Relaxed structures from a DFT study of a Ga vacancy near the interface of pseudomorphic Al0.5Ga0.5N on GaN(0001)

They can include metastable forms and reference structures, such as a clean host or a free molecule. Learned potentials proposed many of the starting structures, and made any amorphous part.

A periodic cell (Al40Ga119N160, charge +3), relaxed in r2SCAN:
319
Lattice="12.7344 0 0 0 11.0283 0 0 0 25.6158" pbc="T T T"
N 0.002 1.845 0.736
N 3.182 1.842 0.686
N 6.369 1.845 0.722
N 9.549 1.843 0.684
N 1.588 4.602 0.699
N 4.78 4.604 0.739
N 7.957 4.601 0.683
N 11.144 4.603 0.735
N 3.185 7.36 0.734
N 6.366 7.36 0.685
N 9.553 7.36 0.729
N 12.732 7.359 0.689
N 1.593 10.117 0.732
N 4.773 10.116 0.684
N 7.96 10.117 0.725
N 11.141 10.115 0.686
Ga 4.773 0.923 1.337
Ga 7.964 0.928 1.347
Ga 11.137 0.92 1.341
Ga 3.179 3.679 1.341
Ga 9.546 3.679 1.339
Ga 1.586 6.439 1.345
Ga 7.955 6.438 1.337
Ga 6.363 9.195 1.337
Ga 9.557 9.199 1.349
Ga 12.729 9.194 1.342
Ga 1.598 0.927 1.354
Ga 0.004 3.685 1.359
Ga 6.377 3.683 1.351
Ga 4.783 6.446 1.353
Ga 11.148 6.444 1.354
Ga 3.189 9.2 1.352
N 1.591 0.924 3.307
N 4.772 0.922 3.296
N 7.958 0.924 3.302
N 11.137 0.922 3.298
N 3.18 3.678 3.299
N 6.368 3.68 3.304
N 9.546 3.678 3.297
N 12.732 3.68 3.31
N 1.587 6.437 3.302
N 4.775 6.438 3.307
N 7.955 6.435 3.296
N 11.141 6.438 3.307
N 3.183 9.196 3.305
N 6.363 9.194 3.296
N 9.549 9.195 3.303
N 12.729 9.193 3.3
Ga 3.181 1.841 3.939
Ga 6.362 1.84 3.934
Ga 9.546 1.842 3.938
Ga 12.728 1.841 3.937
Ga 1.588 4.599 3.939
Ga 4.771 4.597 3.934
Ga 7.956 4.599 3.938
Ga 11.135 4.599 3.937
Ga 3.178 7.356 3.936
Ga 6.365 7.356 3.937
Ga 9.544 7.356 3.935
Ga 12.729 7.357 3.941
Ga 1.586 10.112 3.936
Ga 4.772 10.114 3.938
Ga 7.954 10.113 3.934
Ga 11.137 10.113 3.939
N 3.183 1.837 5.891
N 6.367 1.837 5.888
N 9.55 1.838 5.891
N 12.733 1.836 5.89
N 1.591 4.594 5.892
N 4.775 4.594 5.888
N 7.96 4.595 5.891
N 11.14 4.594 5.89
N 3.183 7.351 5.889
N 6.368 7.352 5.889
N 9.55 7.352 5.889
N 12.733 7.352 5.893
N 1.59 10.108 5.89
N 4.776 10.108 5.89
N 7.959 10.109 5.888
N 11.141 10.109 5.891
Ga 1.593 0.918 6.529
Ga 4.778 0.918 6.528
Ga 7.961 0.918 6.53
Ga 11.143 0.918 6.531
Ga 0 3.674 6.529
Ga 3.186 3.675 6.529
Ga 6.37 3.674 6.527
Ga 9.553 3.675 6.532
Ga 1.593 6.432 6.528
Ga 4.778 6.431 6.526
Ga 7.962 6.432 6.53
Ga 11.143 6.431 6.531
Ga 0 9.189 6.53
Ga 3.185 9.188 6.527
Ga 6.371 9.189 6.528
Ga 9.552 9.189 6.531
N 1.588 0.915 8.481
N 4.774 0.915 8.477
N 7.959 0.915 8.481
N 11.139 0.915 8.481
N 3.182 3.673 8.479
N 6.367 3.672 8.478
N 9.549 3.671 8.483
N 12.73 3.671 8.48
N 1.588 6.429 8.477
N 4.775 6.429 8.477
N 7.958 6.428 8.479
N 11.139 6.428 8.483
N 3.181 9.185 8.479
N 6.368 9.186 8.477
N 9.548 9.186 8.483
N 12.73 9.187 8.479
Ga 3.181 1.834 9.116
Ga 6.364 1.834 9.119
Ga 9.547 1.834 9.125
Ga 12.727 1.834 9.122
Ga 1.585 4.592 9.116
Ga 4.774 4.59 9.117
Ga 7.956 4.591 9.122
Ga 11.137 4.59 9.126
Ga 3.178 7.345 9.117
Ga 6.365 7.348 9.117
Ga 9.545 7.348 9.125
Ga 12.729 7.348 9.118
Ga 1.585 10.103 9.118
Ga 4.773 10.105 9.114
Ga 7.954 10.106 9.124
Ga 11.138 10.107 9.122
N 3.185 1.832 11.066
N 6.367 1.829 11.07
N 9.552 1.831 11.076
N 12.728 1.829 11.074
N 1.585 4.589 11.063
N 4.778 4.586 11.066
N 7.96 4.588 11.072
N 11.139 4.585 11.08
N 3.18 7.337 11.067
N 6.371 7.344 11.065
N 9.547 7.343 11.077
N 12.732 7.345 11.066
N 1.586 10.096 11.068
N 4.778 10.099 11.06
N 7.956 10.103 11.076
N 11.141 10.106 11.072
Ga 1.59 0.908 11.694
Ga 4.779 0.906 11.703
Ga 7.959 0.913 11.713
Ga 11.142 0.911 11.724
Ga 0.001 3.666 11.712
Ga 3.182 3.676 11.696
Ga 6.37 3.665 11.708
Ga 9.549 3.667 11.721
Ga 1.587 6.423 11.711
Ga 4.78 6.424 11.7
Ga 7.957 6.423 11.719
Ga 11.143 6.425 11.71
Ga 3.186 9.177 11.691
Ga 6.367 9.179 11.712
Ga 9.551 9.183 11.709
Ga 12.728 9.179 11.712
N 1.622 0.92 13.643
N 3.151 3.667 13.649
N 4.812 6.439 13.648
N 3.215 9.185 13.636
N 4.747 0.885 13.663
N 7.986 0.93 13.667
N 11.116 0.895 13.695
N 9.52 3.649 13.684
N 0.031 3.675 13.669
N 6.398 3.675 13.662
N 1.554 6.404 13.672
N 7.927 6.403 13.682
N 11.171 6.439 13.661
N 6.337 9.158 13.671
N 9.581 9.2 13.659
N 12.696 9.16 13.673
Al 3.187 1.847 14.195
Ga 1.595 10.082 14.244
Al 4.771 10.088 14.241
Ga 0.014 1.819 14.283
Ga 6.357 1.821 14.286
Al 9.548 1.831 14.266
Al 1.592 4.588 14.255
Ga 4.777 4.585 14.264
Al 7.957 4.583 14.265
Ga 11.142 4.585 14.278
Ga 3.185 7.33 14.259
Al 6.368 7.341 14.261
Ga 9.549 7.343 14.276
Al 12.732 7.342 14.259
Ga 7.955 10.098 14.271
Al 11.14 10.098 14.264
N 3.157 1.861 16.06
N 4.727 10.06 16.132
N 9.518 1.815 16.163
N 1.558 4.568 16.155
N 4.806 4.599 16.222
N 7.925 4.559 16.161
N 11.181 4.598 16.243
N 3.214 7.328 16.212
N 6.334 7.323 16.159
N 12.701 7.329 16.157
N 9.579 7.362 16.235
N 1.634 10.088 16.197
N 7.979 10.112 16.226
N 11.108 10.086 16.165
N 0.076 1.817 16.283
N 6.356 1.821 16.277
Al 1.699 0.882 16.704
Ga 4.691 0.894 16.735
Al 7.947 0.908 16.809
Ga 11.138 0.907 16.786
Al 0.018 3.663 16.784
Ga 3.179 3.675 16.777
Al 6.364 3.655 16.813
Ga 9.541 3.666 16.803
Ga 1.58 6.419 16.793
Al 4.785 6.416 16.789
Ga 7.948 6.418 16.803
Al 11.147 6.433 16.79
Al 3.187 9.137 16.778
Ga 6.349 9.182 16.788
Al 9.546 9.19 16.798
Ga 12.731 9.184 16.785
N 2.268 0.709 18.544
N 4.005 0.659 18.585
N 8.142 0.841 18.653
N 0.042 3.707 18.694
N 6.402 3.883 18.665
N 4.815 6.455 18.689
N 11.181 6.474 18.69
N 3.198 9.046 18.675
N 9.589 9.213 18.697
N 11.126 0.909 18.762
N 3.148 3.732 18.76
N 9.529 3.671 18.772
N 1.53 6.403 18.758
N 7.935 6.444 18.766
N 6.293 9.204 18.756
N 12.719 9.202 18.757
Al 9.506 1.857 19.347
Al 1.579 4.624 19.349
Al 7.968 4.612 19.349
Ga 11.125 4.65 19.34
Ga 3.176 7.272 19.35
Al 6.358 7.365 19.327
Ga 9.558 7.371 19.34
Al 12.73 7.366 19.331
Ga 1.667 10.018 19.333
Al 4.663 10.018 19.321
Ga 7.935 10.119 19.343
Al 11.141 10.108 19.338
Ga 12.491 2.006 19.44
Ga 4.802 4.622 19.357
Al 3.204 2.041 19.469
N 9.531 1.832 21.234
N 1.556 4.591 21.24
N 7.935 4.595 21.239
N 6.328 7.347 21.223
N 12.699 7.348 21.225
N 4.721 10.101 21.208
N 11.108 10.099 21.228
N 0.039 1.871 21.303
N 3.147 1.872 21.292
N 4.801 4.638 21.313
N 11.182 4.624 21.299
N 3.209 7.369 21.309
N 9.587 7.379 21.299
N 1.629 10.141 21.285
N 7.988 10.124 21.3
N 6.396 1.87 21.474
Al 7.974 0.921 21.841
Al 1.607 0.923 21.877
Ga 4.774 0.918 21.855
Ga 11.117 0.902 21.893
Al 0.012 3.717 21.899
Ga 3.178 3.729 21.923
Al 6.375 3.708 21.851
Ga 9.543 3.686 21.876
Ga 1.575 6.448 21.883
Ga 7.95 6.449 21.868
Al 4.782 6.457 21.88
Al 11.149 6.452 21.873
Al 3.183 9.192 21.876
Ga 6.352 9.198 21.858
Al 9.553 9.196 21.868
Ga 12.726 9.196 21.868
N 1.622 0.949 23.763
N 4.736 0.904 23.831
N 8 0.945 23.762
N 11.112 0.909 23.834
N 0.037 3.706 23.778
N 6.401 3.714 23.771
N 9.52 3.668 23.831
N 1.553 6.424 23.837
N 7.925 6.428 23.828
N 4.811 6.468 23.773
N 11.18 6.463 23.766
N 3.215 9.219 23.765
N 6.328 9.181 23.82
N 9.588 9.221 23.763
N 12.701 9.181 23.825
N 3.147 3.678 23.859
Ga 0.006 1.85 24.404
Al 3.175 1.848 24.401
Al 9.55 1.85 24.4
Ga 6.375 1.851 24.377
Al 1.584 4.611 24.422
Ga 4.784 4.617 24.405
Al 7.961 4.61 24.397
Ga 11.145 4.612 24.401
Ga 3.186 7.363 24.398
Al 6.365 7.363 24.401
Ga 9.556 7.365 24.391
Al 12.729 7.363 24.406
Ga 1.594 10.119 24.397
Al 4.77 10.11 24.4
Ga 7.962 10.115 24.384
Al 11.139 10.113 24.405

A periodic cell (Al40Ga119N160, charge +4, net moment 1 μB), relaxed in r2SCAN:
319
Lattice="12.7344 0 0 0 11.0283 0 0 0 25.6158" pbc="T T T"
N 0.012 1.827 0.736
N 3.193 1.823 0.681
N 6.375 1.824 0.695
N 9.553 1.823 0.679
N 1.602 4.58 0.686
N 4.794 4.576 0.708
N 7.957 4.574 0.664
N 11.152 4.584 0.736
N 0.007 7.338 0.687
N 3.196 7.338 0.728
N 6.373 7.337 0.687
N 9.558 7.338 0.737
N 1.603 10.097 0.729
N 4.781 10.098 0.683
N 7.967 10.1 0.725
N 11.149 10.095 0.691
Ga 4.78 0.904 1.348
Ga 3.19 3.662 1.347
Ga 9.55 3.66 1.345
Ga 7.959 6.411 1.349
Ga 1.605 0.907 1.365
Ga 7.971 0.91 1.358
Ga 11.144 0.903 1.351
Ga 0.015 3.668 1.367
Ga 6.381 3.661 1.357
Ga 1.594 6.418 1.352
Ga 4.79 6.418 1.359
Ga 11.157 6.425 1.368
Ga 0.003 9.174 1.352
Ga 3.195 9.178 1.363
Ga 6.371 9.173 1.352
Ga 9.564 9.181 1.364
N 1.598 0.912 3.31
N 4.778 0.911 3.297
N 7.959 0.913 3.304
N 11.14 0.911 3.302
N 0.004 3.67 3.312
N 3.187 3.667 3.298
N 6.371 3.665 3.302
N 9.548 3.667 3.298
N 1.593 6.424 3.303
N 4.78 6.421 3.305
N 7.958 6.419 3.3
N 11.145 6.426 3.313
N 0 9.181 3.303
N 3.189 9.182 3.309
N 6.367 9.18 3.301
N 9.552 9.183 3.31
Ga 3.187 1.831 3.947
Ga 6.367 1.83 3.947
Ga 9.55 1.832 3.947
Ga 12.733 1.829 3.943
Ga 1.595 4.588 3.947
Ga 4.777 4.585 3.945
Ga 7.959 4.586 3.949
Ga 11.14 4.586 3.944
Ga 0.001 7.345 3.947
Ga 3.185 7.342 3.943
Ga 6.368 7.342 3.946
Ga 9.547 7.343 3.944
Ga 1.591 10.1 3.943
Ga 4.777 10.103 3.946
Ga 7.957 10.102 3.944
Ga 11.143 10.102 3.946
N 3.184 1.835 5.899
N 6.365 1.836 5.9
N 9.546 1.835 5.9
N 12.731 1.833 5.894
N 1.592 4.59 5.898
N 4.776 4.59 5.899
N 7.955 4.59 5.901
N 11.137 4.59 5.897
N 3.184 7.347 5.896
N 6.366 7.347 5.9
N 9.545 7.347 5.898
N 12.732 7.349 5.897
N 1.589 10.105 5.894
N 4.774 10.108 5.897
N 7.956 10.108 5.897
N 11.139 10.105 5.896
Ga 1.59 0.915 6.531
Ga 4.777 0.916 6.539
Ga 7.957 0.916 6.54
Ga 11.141 0.915 6.533
Ga 3.185 3.674 6.537
Ga 6.367 3.672 6.543
Ga 9.548 3.673 6.54
Ga 12.732 3.672 6.532
Ga 1.591 6.43 6.531
Ga 4.775 6.427 6.538
Ga 7.959 6.427 6.54
Ga 11.141 6.429 6.533
Ga 3.183 9.187 6.531
Ga 6.367 9.187 6.532
Ga 9.55 9.187 6.533
Ga 12.733 9.187 6.533
N 1.581 0.92 8.485
N 4.772 0.922 8.495
N 7.947 0.922 8.499
N 11.133 0.92 8.486
N 3.18 3.68 8.494
N 6.36 3.677 8.505
N 9.538 3.679 8.497
N 12.724 3.676 8.487
N 1.582 6.436 8.483
N 4.768 6.43 8.498
N 7.952 6.43 8.499
N 11.133 6.435 8.489
N 3.175 9.192 8.485
N 6.361 9.191 8.485
N 9.542 9.192 8.489
N 12.724 9.193 8.486
Ga 3.171 1.838 9.113
Ga 6.357 1.842 9.136
Ga 9.544 1.839 9.12
Ga 12.721 1.838 9.119
Ga 1.58 4.599 9.112
Ga 4.768 4.595 9.134
Ga 7.948 4.596 9.137
Ga 11.132 4.598 9.12
Ga 3.17 7.354 9.116
Ga 6.36 7.357 9.119
Ga 9.543 7.356 9.122
Ga 12.725 7.356 9.117
Ga 1.579 10.11 9.117
Ga 4.767 10.107 9.116
Ga 7.949 10.108 9.12
Ga 11.133 10.112 9.121
N 3.167 1.841 11.069
N 6.352 1.85 11.118
N 9.542 1.844 11.078
N 12.715 1.842 11.079
N 1.577 4.604 11.068
N 4.768 4.596 11.117
N 7.942 4.598 11.119
N 11.127 4.603 11.081
N 3.165 7.357 11.075
N 6.359 7.366 11.078
N 9.539 7.362 11.084
N 12.723 7.36 11.073
N 1.574 10.112 11.075
N 4.766 10.11 11.072
N 7.945 10.113 11.081
N 11.13 10.117 11.08
Ga 1.573 0.921 11.696
Ga 4.745 0.913 11.696
Ga 7.96 0.918 11.696
Ga 11.128 0.923 11.718
Ga 3.152 3.674 11.692
Ga 6.356 3.682 11.736
Ga 9.55 3.673 11.71
Ga 12.721 3.682 11.694
Ga 1.574 6.44 11.706
Ga 11.133 6.444 11.7
Ga 4.762 6.458 11.687
Ga 7.948 6.455 11.707
Ga 3.167 9.197 11.695
Ga 6.356 9.202 11.717
Ga 9.539 9.202 11.708
Ga 12.719 9.195 11.711
N 1.599 0.944 13.652
N 4.707 0.892 13.667
N 7.986 0.937 13.66
N 11.088 0.913 13.696
N 0.012 3.701 13.653
N 3.114 3.661 13.667
N 9.522 3.66 13.689
N 1.543 6.425 13.679
N 7.922 6.446 13.684
N 4.789 6.488 13.651
N 11.158 6.465 13.662
N 3.192 9.219 13.653
N 6.329 9.192 13.696
N 9.563 9.23 13.676
N 12.684 9.184 13.683
N 6.38 3.703 13.836
Ga 6.338 1.743 14.218
Al 3.154 1.838 14.248
Al 1.559 4.608 14.245
Al 8.016 4.648 14.214
Ga 4.67 4.656 14.197
Al 9.534 1.843 14.274
Ga 12.717 1.846 14.261
Ga 11.145 4.612 14.26
Ga 3.152 7.377 14.262
Al 6.357 7.376 14.254
Ga 9.551 7.381 14.27
Al 12.721 7.368 14.252
Ga 1.572 10.12 14.264
Al 4.749 10.105 14.258
Ga 7.949 10.124 14.296
Al 11.131 10.122 14.261
N 3.123 1.831 16.14
Al 6.338 3.686 16.104
N 1.539 4.587 16.147
N 9.472 1.832 16.202
N 0.004 1.865 16.228
N 6.35 1.852 16.219
N 4.761 4.635 16.213
N 7.94 4.607 16.153
N 11.159 4.632 16.231
N 6.325 7.349 16.163
N 12.69 7.347 16.155
N 3.198 7.375 16.229
N 9.564 7.402 16.244
N 1.605 10.135 16.231
N 4.726 10.092 16.151
N 11.093 10.104 16.164
N 7.961 10.191 16.299
Al 1.573 0.927 16.783
Ga 4.724 0.917 16.84
Ga 11.121 0.921 16.785
Al 7.891 0.993 16.833
Ga 3.142 3.665 16.753
Ga 9.551 3.688 16.773
Al 12.723 3.684 16.771
Ga 1.567 6.437 16.78
Al 4.765 6.453 16.761
Ga 7.942 6.462 16.772
Al 11.138 6.46 16.78
Al 3.17 9.202 16.782
Ga 6.333 9.21 16.797
Al 9.536 9.231 16.798
Ga 12.715 9.198 16.791
N 4.582 0.806 18.717
N 1.582 0.943 18.684
N 3.112 3.644 18.733
N 0.025 3.689 18.674
N 4.816 6.444 18.673
N 7.931 6.433 18.747
N 11.17 6.477 18.686
N 3.195 9.18 18.685
N 9.556 9.267 18.702
N 11.09 0.903 18.753
N 9.565 3.672 18.751
N 1.546 6.402 18.753
N 6.325 9.168 18.771
N 12.688 9.178 18.759
N 7.873 1.084 18.888
Ga 0 1.84 19.324
Al 3.168 1.799 19.296
Al 1.538 4.59 19.319
Ga 11.218 4.636 19.331
Ga 3.141 7.377 19.322
Al 6.362 7.352 19.337
Ga 9.591 7.422 19.33
Al 12.732 7.366 19.326
Ga 1.59 10.119 19.315
Al 4.744 10.108 19.299
Al 11.142 10.119 19.337
Al 9.643 1.89 19.376
Ga 4.465 4.747 19.396
Al 8.29 4.776 19.428
Ga 7.922 10.084 19.387
N 7.019 2.01 19.552
N 6.868 1.933 20.819
N 3.132 1.813 21.206
N 9.607 1.82 21.24
N 1.573 4.556 21.21
N 4.828 4.581 21.243
N 7.978 4.604 21.211
N 6.343 7.318 21.221
N 12.714 7.321 21.218
N 4.743 10.036 21.21
N 11.123 10.08 21.228
N 0.044 1.857 21.285
N 11.199 4.614 21.287
N 3.225 7.328 21.279
N 9.603 7.361 21.285
N 1.636 10.114 21.287
N 8.013 10.072 21.316
Al 6.426 3.729 21.778
Ga 4.484 0.723 21.923
Al 8.137 0.827 21.858
Al 1.56 0.899 21.868
Ga 11.198 0.889 21.896
Ga 3.156 3.643 21.89
Al 0.021 3.668 21.878
Ga 9.61 3.659 21.909
Ga 1.581 6.407 21.874
Al 4.797 6.442 21.881
Al 11.171 6.432 21.878
Ga 7.971 6.47 21.899
Al 3.164 9.132 21.867
Ga 0.004 9.167 21.873
Ga 6.366 9.161 21.894
Al 9.597 9.163 21.889
N 8.007 0.928 23.715
N 6.423 3.651 23.656
N 1.641 0.925 23.753
N 4.754 0.88 23.789
N 11.126 0.883 23.834
N 3.164 3.642 23.817
N 9.535 3.645 23.828
N 0.05 3.684 23.762
N 1.568 6.397 23.82
N 4.828 6.426 23.752
N 7.936 6.397 23.826
N 11.19 6.442 23.762
N 6.343 9.149 23.829
N 3.232 9.189 23.752
N 9.601 9.195 23.769
N 12.713 9.156 23.823
Ga 0.019 1.831 24.416
Al 3.173 1.831 24.42
Ga 6.396 1.823 24.375
Al 9.569 1.823 24.411
Al 1.595 4.585 24.416
Ga 4.8 4.571 24.386
Al 7.969 4.572 24.392
Ga 11.17 4.594 24.416
Al 0.009 7.339 24.413
Ga 3.196 7.331 24.407
Al 6.375 7.328 24.421
Ga 9.575 7.34 24.419
Ga 1.605 10.094 24.405
Al 4.784 10.064 24.422
Ga 7.978 10.088 24.405
Al 11.157 10.09 24.421

A periodic cell (Al40Ga119N160, charge +4, net moment 1 μB), relaxed in r2SCAN:
319
Lattice="12.7344 0 0 0 11.0283 0 0 0 25.6158" pbc="T T T"
N 3.173 1.849 0.692
N 9.529 1.849 0.665
N 6.357 1.853 0.698
N 12.724 1.853 0.737
N 1.581 4.608 0.692
N 4.772 4.609 0.727
N 7.944 4.609 0.679
N 11.134 4.611 0.737
N 3.177 7.368 0.737
N 6.358 7.37 0.693
N 9.543 7.372 0.736
N 12.723 7.366 0.688
N 1.584 10.124 0.734
N 4.764 10.124 0.69
N 7.95 10.136 0.713
N 11.13 10.123 0.687
Ga 1.584 0.933 1.379
Ga 4.762 0.932 1.362
Ga 7.952 0.941 1.369
Ga 11.121 0.93 1.358
Ga 3.169 3.69 1.365
Ga 6.364 3.693 1.369
Ga 9.534 3.685 1.355
Ga 12.73 3.694 1.379
Ga 1.575 6.444 1.364
Ga 7.945 6.445 1.364
Ga 4.773 6.452 1.375
Ga 11.14 6.453 1.377
Ga 3.176 9.206 1.379
Ga 6.357 9.204 1.363
Ga 9.545 9.213 1.371
Ga 12.717 9.2 1.363
N 1.585 0.929 3.317
N 4.769 0.928 3.304
N 7.949 0.93 3.308
N 11.128 0.928 3.303
N 3.175 3.683 3.307
N 6.362 3.682 3.308
N 9.539 3.681 3.301
N 12.727 3.685 3.317
N 1.582 6.441 3.308
N 4.771 6.441 3.314
N 7.949 6.439 3.308
N 11.135 6.443 3.316
N 3.179 9.201 3.317
N 6.36 9.2 3.306
N 9.54 9.203 3.312
N 12.722 9.199 3.308
Ga 11.131 4.602 3.95
Ga 3.177 1.846 3.953
Ga 6.359 1.846 3.954
Ga 9.541 1.847 3.954
Ga 12.722 1.845 3.951
Ga 1.585 4.604 3.953
Ga 4.769 4.601 3.95
Ga 7.952 4.601 3.953
Ga 3.175 7.358 3.95
Ga 6.361 7.361 3.953
Ga 9.541 7.362 3.95
Ga 12.727 7.361 3.954
Ga 1.582 10.116 3.951
Ga 4.77 10.118 3.955
Ga 7.95 10.12 3.953
Ga 11.133 10.119 3.953
N 3.179 1.839 5.904
N 6.362 1.839 5.907
N 9.541 1.839 5.906
N 12.725 1.839 5.903
N 1.586 4.596 5.902
N 4.772 4.595 5.902
N 7.953 4.595 5.905
N 11.133 4.596 5.902
N 3.178 7.353 5.9
N 6.362 7.356 5.904
N 9.543 7.356 5.903
N 12.728 7.354 5.903
N 1.585 10.11 5.901
N 4.771 10.112 5.907
N 7.952 10.114 5.907
N 11.134 10.113 5.906
Ga 1.584 0.92 6.531
Ga 4.77 0.921 6.539
Ga 7.952 0.921 6.542
Ga 11.134 0.922 6.537
Ga 3.177 3.678 6.531
Ga 6.361 3.676 6.539
Ga 9.544 3.676 6.538
Ga 12.727 3.678 6.531
Ga 1.586 6.434 6.532
Ga 4.769 6.434 6.531
Ga 7.953 6.434 6.531
Ga 11.135 6.434 6.531
Ga 3.176 9.19 6.531
Ga 6.362 9.192 6.539
Ga 9.542 9.192 6.538
Ga 12.728 9.191 6.531
N 1.586 0.914 8.491
N 4.774 0.916 8.502
N 7.953 0.914 8.511
N 11.133 0.918 8.501
N 3.179 3.672 8.489
N 6.362 3.667 8.504
N 9.546 3.667 8.502
N 12.73 3.673 8.492
N 1.587 6.428 8.49
N 4.771 6.427 8.492
N 7.954 6.427 8.49
N 11.137 6.428 8.492
N 3.178 9.183 8.491
N 6.366 9.185 8.503
N 9.541 9.187 8.504
N 12.729 9.186 8.488
Ga 3.176 1.837 9.109
Ga 6.363 1.831 9.129
Ga 9.545 1.833 9.128
Ga 12.731 1.835 9.111
Ga 1.589 4.592 9.112
Ga 4.766 4.59 9.113
Ga 7.956 4.592 9.112
Ga 11.14 4.59 9.113
Ga 3.178 7.344 9.114
Ga 6.363 7.341 9.112
Ga 9.545 7.342 9.112
Ga 12.732 7.347 9.11
Ga 1.586 10.103 9.111
Ga 4.767 10.102 9.109
Ga 7.953 10.105 9.128
Ga 11.142 10.104 9.109
N 3.179 1.833 11.075
N 6.367 1.822 11.125
N 9.541 1.826 11.122
N 12.731 1.829 11.079
N 1.594 4.585 11.078
N 4.768 4.581 11.082
N 7.958 4.588 11.08
N 11.141 4.583 11.083
N 0.001 7.343 11.074
N 3.179 7.335 11.082
N 6.364 7.332 11.08
N 9.544 7.334 11.083
N 1.586 10.097 11.078
N 4.768 10.095 11.075
N 7.952 10.103 11.124
N 11.145 10.099 11.075
Ga 1.588 0.907 11.685
Ga 4.751 0.898 11.686
Ga 7.957 0.908 11.716
Ga 11.154 0.902 11.693
Ga 0.004 3.667 11.69
Ga 3.179 3.666 11.705
Ga 6.363 3.683 11.685
Ga 9.549 3.683 11.7
Ga 1.587 6.419 11.702
Ga 4.768 6.416 11.697
Ga 7.954 6.42 11.707
Ga 11.147 6.424 11.687
Ga 0 9.175 11.698
Ga 3.173 9.172 11.688
Ga 6.346 9.163 11.686
Ga 9.565 9.169 11.678
N 9.6 9.176 13.649
N 1.619 0.918 13.653
N 4.717 0.873 13.672
N 11.129 0.884 13.675
N 3.16 3.644 13.693
N 0.037 3.681 13.659
N 6.395 3.696 13.66
N 9.524 3.668 13.688
N 1.561 6.399 13.683
N 4.799 6.421 13.672
N 7.927 6.394 13.698
N 11.182 6.441 13.656
N 6.315 9.131 13.672
N 3.206 9.183 13.655
N 12.704 9.159 13.679
N 7.986 0.918 13.86
Al 3.163 1.825 14.239
Ga 6.271 1.867 14.192
Al 9.628 1.87 14.202
Al 1.597 4.585 14.247
Al 0.008 7.342 14.242
Al 6.355 7.312 14.248
Ga 7.955 9.983 14.185
Al 4.758 10.078 14.231
Al 11.155 10.092 14.239
Ga 0.017 1.829 14.25
Ga 4.772 4.579 14.282
Al 7.956 4.58 14.264
Ga 11.164 4.596 14.251
Ga 3.178 7.331 14.258
Ga 9.562 7.319 14.252
Ga 1.59 10.092 14.251
Al 7.956 0.889 16.061
N 3.147 1.803 16.146
N 9.547 1.828 16.145
N 12.708 7.326 16.15
N 4.739 10.056 16.138
N 0.032 1.844 16.228
N 6.371 1.819 16.221
N 7.915 4.537 16.199
N 1.572 4.561 16.157
N 11.183 4.607 16.229
N 3.222 7.335 16.235
N 6.331 7.303 16.159
N 9.579 7.353 16.231
N 1.623 10.108 16.227
N 7.98 10.077 16.213
N 11.107 10.081 16.151
N 4.844 4.556 16.292
Ga 4.754 0.878 16.742
Ga 6.341 9.155 16.746
Al 1.595 0.9 16.765
Ga 11.15 0.898 16.755
Ga 3.176 3.648 16.784
Al 6.394 3.592 16.816
Al 0.015 3.669 16.77
Ga 9.565 3.677 16.764
Ga 1.585 6.414 16.78
Al 4.78 6.396 16.787
Ga 7.952 6.416 16.77
Al 11.159 6.433 16.765
Al 3.178 9.159 16.769
Al 9.561 9.178 16.751
Ga 12.732 9.173 16.777
N 4.509 0.751 18.669
N 1.613 0.923 18.674
N 11.11 0.904 18.733
N 0.044 3.694 18.679
N 9.555 3.707 18.745
N 4.812 6.396 18.695
N 11.192 6.476 18.671
N 6.308 9.129 18.735
N 3.201 9.169 18.678
N 9.584 9.22 18.665
N 12.691 9.181 18.749
N 3.153 3.646 18.765
N 1.551 6.407 18.752
N 7.925 6.415 18.75
N 6.46 3.526 18.875
Ga 0.048 1.853 19.319
Al 3.12 1.851 19.326
Al 1.586 4.6 19.328
Ga 11.22 4.661 19.329
Ga 3.173 7.323 19.324
Al 6.335 7.287 19.331
Ga 9.59 7.327 19.325
Al 0.009 7.369 19.324
Al 4.739 10.031 19.323
Ga 1.591 10.099 19.32
Al 11.148 10.116 19.328
Al 9.867 2.047 19.422
Ga 4.723 4.585 19.389
Al 8.052 4.656 19.37
Ga 7.945 9.752 19.401
N 6.821 2.325 19.535
N 6.685 2.23 20.8
N 3.114 1.844 21.213
N 9.553 1.858 21.202
N 1.552 4.582 21.217
N 7.968 4.665 21.23
N 12.698 7.349 21.213
N 6.325 7.36 21.217
N 4.724 10.074 21.208
N 11.106 10.115 21.21
N 7.973 10.162 21.241
N 0.015 1.88 21.275
N 11.181 4.644 21.282
N 4.771 4.661 21.312
N 3.198 7.373 21.281
N 9.589 7.415 21.274
N 1.616 10.145 21.283
Al 8.035 0.941 21.785
Al 1.535 0.928 21.88
Ga 11.165 0.912 21.901
Al 0.004 3.702 21.882
Ga 3.148 3.704 21.908
Ga 9.563 3.743 21.911
Al 6.376 3.886 21.863
Ga 1.565 6.433 21.88
Al 4.755 6.483 21.893
Ga 7.966 6.508 21.898
Al 11.156 6.468 21.881
Al 3.133 9.16 21.878
Ga 6.328 9.189 21.907
Al 9.589 9.216 21.885
Ga 12.722 9.191 21.877
Ga 4.444 0.752 21.959
N 7.962 0.981 23.655
N 6.399 3.715 23.713
N 4.728 0.916 23.804
N 11.094 0.919 23.822
N 1.616 0.959 23.755
N 0.027 3.715 23.761
N 3.139 3.675 23.834
N 9.513 3.681 23.825
N 1.548 6.431 23.823
N 7.918 6.442 23.827
N 4.806 6.478 23.767
N 11.167 6.479 23.759
N 3.211 9.23 23.754
N 6.326 9.193 23.822
N 9.571 9.243 23.751
N 12.688 9.191 23.819
Al 3.144 1.871 24.44
Ga 6.37 1.874 24.387
Al 9.534 1.861 24.401
Ga 12.727 1.867 24.425
Al 1.572 4.617 24.429
Ga 4.767 4.623 24.416
Al 7.954 4.62 24.419
Ga 11.15 4.626 24.425
Ga 3.174 7.368 24.424
Al 6.357 7.365 24.433
Ga 9.553 7.38 24.425
Al 12.723 7.37 24.422
Ga 1.582 10.128 24.42
Al 4.76 10.099 24.44
Ga 7.954 10.144 24.4
Al 11.133 10.125 24.425
